Simulation summary

Molybdenum-site tungsten (WMo) (site 1 of 2) in Mo₂O₇Zn in P2₁, no. 4 (12.5% W doping) was studied in PBEsol, where its cell length a equals 5.922 Å, its b-axis lattice constant equals 8.535 Å, its cell parameter along the c axis equals 7.998 Å, its avg. dopant–NN distance (4 neighbors) equals 1.780 Å and its volumetric strain based on volume per atom equals 0.092 %. Br₄InOTa in C2, no. 5 was studied in LDA, where its harmonic average of the effective mass of holes over crystal directions equals 0.459 mₑ. Sulfur-site selenium (SeS) in a sheet of zirconium disulfide (5.56% Se doping) was studied in LDA, where its ionization potential (IP) equals 6.5 eV. C₃Ge₃Si₅Sn in Pmm2, no. 25 was studied in r²SCAN, where its density of states within about 0.4 eV of the Fermi energy equals 0.076 states/eV per atom. A neutral La-on-Y antisite (site 3 of 5) in LaY14Zr in P4/mmm (32-atom cell, from the pure elements) was studied in PBEsol, where its formation enthalpy equals 0.0 eV. Within SevenNet-l3i5 (machine-learned potential), CaSr₂Zn₉ in C2/m, no. 12 is found to have a lowest zone-center optical phonon frequency (negative if imaginary) of 43.42 cm-1. Tantalum-site titanium (TiTa) (site 1 of 2) in Mo₃Ta₄ in R3̄m, no. 166 (site fraction 1/16) was studied in SevenNet-0 (machine-learned potential), where its substitution energy equals -0.1 eV. The neutral niobium vacancy (VNb) in Nb₂Ta₃W₅ in P2/m, no. 10 (40-atom simulation cell) was studied in r²SCAN+SOC, where its density of states within about 0.4 eV of the Fermi energy equals 0.763 states/eV per atom. Within PBEsol, strontium-site sodium (NaSr) in Ag₅Sr in F4̄3m, no. 216 (site fraction 1/4) (remark: doubtful) is found to have a substitution energy of 1.0 eV. Within PBEsol+DMFT, the (100) surface plane of Ga₂Mn₃Zn₂ in C2/m, no. 12 (slab thickness = 13.4 Å) is found to have a maximum long-time d-shell magnetic moment in the paramagnetic phase of 3.109 Bohr magnetons and a maximum instantaneous local moment of a d shell of 3.337 Bohr magnetons. CoFe₂NiPd in P4mm, no. 99 was studied in PBEsol+DMFT, where its maximum long-time d-shell magnetic moment in the paramagnetic phase equals 2.688 Bohr magnetons and its maximum instantaneous local moment of a d shell equals 2.860 Bohr magnetons. W substituting for Mo in D019 MoCo3 in P63/mmc (1 in 6) was studied in optB86b-vdW (remark: doubtful: it includes the strain energy of another functional's geometry), where its substitution energy equals -0.1 eV. Within r²SCAN+rVV10+SOC, the neutral silver vacancy (VAg) (site 1 of 2) in Ag₃Pt₁₃ in P6̄m2, no. 187 (48-atom simulation cell) is found to have a density of states within about 0.4 eV of the Fermi energy of 1.016 states/eV per atom. CoCu₅Ti₆ in Cmm2, no. 35 was studied in PBEsol, where its bulk modulus B equals 150 GPa. Within r²SCAN, a (110)-oriented slab of AgAuScY (approx. thickness 10 Å, Mg instead of the outermost Ag) is found to have a vacuum work function of 3.8 eV. The (001) surface plane of Cu₂RhSe₄ in P2/m, no. 10 (slab thickness = 5.7 Å) was studied in r²SCAN, where its γ_surf equals 0.5 J/m^2. Within LDA, the (100) surface plane of Ga₂VZn in I4̄m2, no. 119 (slab thickness = 9.1 Å) is found to have a density of states within about 0.2 eV of the Fermi energy of 0.764 states/eV per atom, a degree of spin polarisation around EF of -1.43 % and a largest atomic spin magnetic moment of 1.703 Bohr magnetons. Nickel-site manganese (MnNi) in Ba₃NiO₄ in R3̄c, no. 167 (site fraction 1/4) was studied in r²SCAN (remark: doubtful), where its largest atomic spin magnetic moment equals 3.792 Bohr magnetons. The (100) surface plane of Co₅Ni₂Rh in Pmmn, no. 59 (slab thickness = 8.1 Å) was studied in HSE06, where its vacuum work function equals 4.5 eV. Within HSE06, a neutral Au vacancy (site 3 of 7) in Au14CuGe in Amm2 (32-atom cell, from the pure elements) (remark: doubtful: it includes the strain energy of another functional's geometry) is found to have a formation enthalpy of 0.4 eV. Within vdW-DF2, BrF₂K₃ in Immm, no. 71 is found to have a computed direct band gap of 4.184 eV. Within r²SCAN+rVV10, Cu₇Pd₃ in P1̄, no. 2 is found to have a density of states within about 0.4 eV of the Fermi energy of 0.339 states/eV per atom. Within r²SCAN, CrB-type nickel monoboride is found to have a cell length a of 2.917 Å, a b-axis lattice constant of 7.311 Å and a cell parameter along the c axis of 2.962 Å. Experiment gives it a = 2.93 Å (oC8, on the paper's own axes). Within HSE06, the (001) surface plane of O₄WZn₂ in C2/c, no. 15 (slab thickness = 8.7 Å) (remark: doubtful: the cells may differ in a second way, such as a distortion that only some of them made, so their differences needn't come from the stated change) is found to have a γ_surf of 0.7 J/m^2. Within PET-OMAD-S (machine-learned potential), AlAs₅B₂Ga₂ in R3m, no. 160 is found to have an elastic constant C44 of 41.61 GPa, a Poisson's ratio νH in the Hill approximation of 0.259, a Vickers hardness HV from an empirical formula of 7.229 GPa, a polycrystalline P-wave velocity of 5.464 km s⁻¹, a speed of sound (shear waves, polycrystal) of 3.114 km s⁻¹ and a Debye temperature from elastic constants of 386.7 K. The (110) surface plane of AlIr₃V₂ in P4/mmm, no. 123 (slab thickness = 7.9 Å) was studied in r²SCAN+SOC, where its vacuum work function equals 4.9 eV. The (110) surface plane of Ag₄Ba₃Sn₂ in C2/m, no. 12 (slab thickness = 8.9 Å) was studied in r²SCAN+SOC, where its vacuum work function equals 3.4 eV. Within DD-RSH-CAM, the neutral tellurium vacancy (VTe) (site 5 of 6) in Cd₂HgMg₃Te₆ in Cm, no. 8 (36-atom simulation cell) is found to have a computed largest eigenvalue gap in the neighborhood of the Fermi level of 2.331 eV and a computed E_LUMO − E_HOMO of 2.331 eV. Chlorine-site tellurium (TeCl) (site 1 of 3) in BrCl₅Ru₂ in Amm2, no. 38 (site fraction 1/20) was studied in r²SCAN (remark: doubtful: it includes the strain energy of another functional's geometry), where its substitution energy equals 1.1 eV. The (101) surface of CuGa2Te4 in I-42m (15.5 Å film) was studied in HSE06 (remark: doubtful: it includes the strain energy of another functional's geometry), where its γ_surf equals 0.4 J/m^2. Within MACE-MPA-0 (machine-learned potential), iridium-site cobalt (CoIr) in IrRh₇ in Fm3̄m, no. 225 (site fraction 1/4) is found to have a substitution energy of 0.2 eV. The (010) surface of Ag2In in Pnma (8.4 Å film) was studied in HISS (remark: doubtful), where its density of states within about 0.2 eV of the Fermi energy equals 0.259 states/eV per atom.